First-principles data

Ag2Au2Al in C2/m by DFT-LDA (remark: doubtful: the cell and its end members may not have kept one structure) => energy of mixing from Au4Al and Ag4Al in the I4/m structure -46.95 meV/atom